DFT results

Formula & Space group & Method & Shear modulus [GPa] & E [GPa] \\
\hline
Ca5Au4 & #14 & r2SCAN & 17 & 45 \\